{"compound": "V3In2C", "space_group": "#213", "method": "r2SCAN", "mass per unit volume [g/cc]": 7.72, "energy above the convex hull of competing phases [meV atom⁻¹]": 305, "energy of cohesion [eV/atom]": 4.43, "DOS(E_F) [per eV per atom]": 0.63}